Calculated properties

r²SCAN+D3(BJ) run on CsRbCd8As6 (P2/m) finished: density of states within about 0.4 eV of the Fermi energy = 0.043 states/eV per atom